Simulation summary

HSE03 predicts that V₂PdSi₂ (#71) has a computed band gap of 0.0 eV.
GW (G0W0 from HSE06) gives VInF₃ (#221) ((111) biaxial strain, ε = -3%) a computed band gap of 3.0 eV.
DD-RSH-CAM predicts that CdSnGe₂O₆ (#146) has a computed band gap of 3.2 eV.
hybrid DFT (HSE06) predicts that Cr5Al (P4/mmm) (remark: doubtful) has a computed band gap of 0.0 eV.
hybrid DFT (HSE06) predicts that Ti6InGa (P-6m2) (on the lattice of Ti6InBi) has a computed band gap of 0.0 eV.
LC-ωPBE predicts that NaO (#194) (under 4.5 GPa pressure) has a computed band gap of 10.1 eV.
hybrid DFT (HSE06) predicts that theta-Al₂O₃ (-1.5% [010] uniaxial strain) has a computed band gap of 6.6 eV. Experimentally, unstrained Al2O3 (θ, C2/m) has a band gap of 7.4 eV.
HSEsol gives AlP (#136) (-3% [001] uniaxial strain) a computed band gap of 2.4 eV. Experimentally, unstrained AlP (zincblende, F-43m) has a band gap of 2.42 eV (300 K, indirect).